Simulation summary

amorphous In-Zn oxide (In:Zn = 1:1), O atom (bonded to 2 In and 2 Zn at 1.96 to 2.26 Å), defect-free, quenched sample 1 by HSE06 on r2SCAN geometries (remark: such values missed their lab check; a learned potential made the glass; the sign means little, as η is near 1) → C_Q(¹⁷O) -1.06 MHz
a shorted capacitor of polar (Pca21) Hf0.5Zr0.5O2 (001) between Co-ended CoSi2(001) electrodes, 8 cation planes thick, ordered alloy, fluorite-type CoSi2 strained to fit the film, abrupt single-domain model, polarization counted from cubic fluorite by RPBE on r2SCAN+rVV10 geometries (remark: not checked against measurements; the electrode is strained by up to 5.1%) → out-of-plane electric field in the film (negative when opposite to the polarization) 6.3 MV/cm
interstitial Na in densified vitreous SiO2, net charge +1, Fermi energy at midgap, cell average over ground-state sites by r2SCAN+rVV10 on r2SCAN geometries (remark: not checked against measurements; the glass is a bond-switching model) → incorporation energy with respect to bulk Na -2.08 eV, solution energy relative to a free Na atom -3.21 eV
gaseous RuOI2, name: diiodooxoruthenium by CCSD(T)//ωB97X-D3(BJ) (remark: not checked against measurements; a ground state's spin is unsure; probably a little low, as the bonds to iodine come out too short) → EA_v 2.68 eV